PF₂ adsorbed on the Rh(111) surface by rev-vdW-DF2 => shortest bond from adsorbate P to surface Rh 2.19 Å, F-P bond length within the adsorbate 1.60 Å
gas-phase diatomic BiCl dissociating to Bi + Cl by r²SCAN-D4//ωB97X-D3(BJ) (remark: not checked against measurements) => bond dissociation energy at 0 K 3.16 eV
second transition state in the aqueous cleavage of the Si-Si bond of SiF2-Si on an edge of a ten-atom cage cut from silicon and capped with H, as on a (100) face (a cluster model of silicon) by water, 3 further explicit waters, in pure water, associative path; at this point: Si-Si breaks by ωB97M-V/SMD//B3LYP-D4 => Si-Si Wiberg bond order (bond to the leaving group) 0.15, intrinsic atomic orbital charge on the central Si 1.60 e, intrinsic atomic orbital charge on the leaving Si -0.42 e
β-Si3N4(0001) with 6.0 F and 6.0 NH per nm², after replacing 4.0 N per nm² by 3 F each, 1.50 nm² cell by rev-vdW-DF2//r²SCAN+rVV10 (remark: a rebuilt layer, which a real surface needn't reach) => shift of the vacuum level from the unmodified surface (against the potential deep in the slab) 1.20 eV
indium gallium zinc oxide in R3m, no. 160, substitutional Fe on the Zn site (Fe_Zn), ordered structure, charge state +2, 4 unpaired electrons, free-carrier scattering neglected, defect concentration 1 × 10²⁰ cm⁻³ by r²SCAN + T-matrix and Boltzmann transport (remark: this method missed its lab check on dopants that give free carriers; leaves out scattering by the defect's spin or reorientation; the real, disordered material conducts heat much less well) => mean phonon-defect scattering rate from the mass change alone (0.5 THz) 0.00011 ns⁻¹, mean phonon-defect scattering rate from the mass change alone (1 THz) 0.0019 ns⁻¹, mean phonon-defect scattering rate from the mass change alone (1.5 THz) 0.010 ns⁻¹, mean phonon-defect scattering rate from the mass change alone (2 THz) 0.044 ns⁻¹, mean phonon-defect scattering rate from the mass change alone (3 THz) 0.64 ns⁻¹, mean phonon-defect scattering rate from the mass change alone (4 THz) 2.2 ns⁻¹
gas-phase electron-impact dissociative ionization GaH₂(NH₂) + e⁻ → H⁺ + GaH(NH₂) + 2e⁻ by PBE0-D3(BJ)//ωB97X-D3(BJ) (remark: not checked against measurements) => thermochemical threshold energy at 0 K 16.98 eV
clean, distorted cubic TaN(100) surface, Si atom (in C3H9Si; bonded to 3 C, and to Ta of the surface) of reacted SiMe3Cl (split into C3H9Si (on Ta) and Cl (on Ta)), at a coverage of 0.65/nm² by PBEsol ΔSCF on r²SCAN+rVV10 geometries (remark: not checked against measurements; the thin slab distorts; the surface is metastable, as it has a lower form; the slab is probably too thin, so it may be 0.4 eV off; other products may be lower) => core-level Si 2p3/2 binding-energy shift (relative to Si bonded to 3 C and Cl in gaseous SiMe3Cl, after adding the adsorbate-free surface's work function) -4.00 eV
gas-phase dissociative ionization e⁻ + AlH2(OEt) → AlH(OEt) + H⁺ + 2 e⁻ by B2GP-PLYP-D3(BJ)//ωB97X-D3(BJ) (remark: not checked against measurements) => thermochemical threshold energy at 0 K 17.09 eV